## the reaction HCOOH* → HCOO* + H* on Mo(110) precovered with 3.6 PF3 per nm², 1.12 nm² cell
harmonic transition-state theory on r²SCAN+rVV10//rev-vdW-DF2 results
remark: the same calculation in rev-vdW-DF2 missed its lab check on clean surfaces' barriers; any barrier to entering the layer is left out
log10 of the reactive sticking coefficient at 300 °C, neglecting site blocking by the layer: 0.0